First-principles data

Formula; Space group; Case; Theory; Remark; Result
zirconium titanium bismuth antimonide (Zr₂Ti₂BiSb); I4mm; -; r2SCAN; -; lowest zone-centre optic mode frequency (negative when imaginary) 71.87 cm^-1
YGaO₂Se; P4mm; -; r2SCAN; -; formation energy -2.5 eV atom⁻¹
ordered BeSiP₁.₅Sb₀.₅; C2; -; r2SCAN; -; atomic volume 18 Å³ per atom
MgZrCu intermetallic; P4/nmm; fixed MgZrAg cell; r2SCAN; -; "DOS within ~0.2 eV of EF 0.415 states/eV per atom; free-carrier plasma energy averaged over all directions 4.236 eV; in-plane Drude plasma frequency 4.461 eV; Drude plasma frequency for light polarized along c 3.744 eV; orientation-averaged ρλ product 16.73 10⁻¹⁶ Ω m²; in-plane ρλ product 15.49 10⁻¹⁶ Ω m²"
SrCaAu2Zn; Imm2; -; PBEsol; -; atomic volume 24 Å³ per atom
ordered BaZr₀.₅Ti₀.₅N₂; P4mm; -; r2SCAN; -; formation energy -1.5 eV atom⁻¹
B₅P₂As₂Sb; R3m; -; PBEsol; doubtful: the gap is so narrow that the bands may be inverted; conduction-band effective mass 0.31 m_0
La2NbAsO8; I-4m2; +2% biaxial strain in the (100) plane; r2SCAN; -; "lowest zone-centre optic mode frequency (negative when imaginary) 96.82 cm^-1; mean electronic dielectric constant ε∞ 3.551; isotropically averaged refractive index n(λ → ∞) 1.884"
ordered Mg₀.₅Zn₀.₅S; I4̄2d; pressurized to 2 GPa; PBEsol; -; "lowest zone-centre optic mode frequency (negative when imaginary) 93.39 cm^-1; mean electronic dielectric constant ε∞ 5.017; isotropically averaged refractive index n(λ → ∞) 2.240; signed birefringence (nε − nω) 0.017"
AuIn₂Sn intermetallic; I4̄m2; -; r2SCAN; -; "mass density 9.621 g/cm^3; avg. NN distance rNN 3.214 Å; cell length a 4.554 Å; c-axis lattice parameter 9.075 Å; avg. NN distance at the In site (12 neighbors) 3.216 Å"
titanium telluride (Ti₂Te); P6₃/mmc; -; optB86b-vdW; -; DOS within ~0.2 eV of EF 0.744 states/eV per atom
1T-SiTe2; P-3m1; +2.4% biaxial strain in the (0001) plane; r2SCAN; -; "DOS within ~0.2 eV of EF 0.458 states/eV per atom; mean magnitude of the group velocity on the Fermi surface 3.845 10⁵ m/s"
TiNi5; Cmmm; -1% uniaxial strain along [001]; HSE06; -; "DOS within ~0.2 eV of EF 0.465 states/eV per atom; strain-induced change in total energy 0.610 meV per atom; tension-positive uniaxial stress -1.688 GPa"
lanthanum yttrium sulfide (La₃YS₆); P3m1; biaxial ε∥ = -1.5%, (112̄0) plane; GAM; -; atomic volume 26 Å³ per atom
Pb2Hg2S3Se; R-3m; -; HSE06; doubtful; calculated band gap 0.3 eV
ordered Ga₀.₇₅Al₀.₂₅P₀.₂₅As₀.₇₅; R3m; pressurized to 6 GPa; HSE06; -; calculated direct band gap 2.170 eV